We ran r2SCAN on LaZrCo2Ga2 (P-3m1) and found that its volume is 18.6 Å³ per atom.